Within HSE06, the (1 1 0) face of CuY2O4 (Cmce) (film 12.3 angstroms in thickness) is found to have a density of states within about 0.2 eV of the Fermi level of 0.146 states/eV per atom.
The (11-20) face of HgCdBeS3 (P3m1) (film 5.8 angstroms in thickness) was studied in PBEsol, where its ionization potential equals 5.97 eV.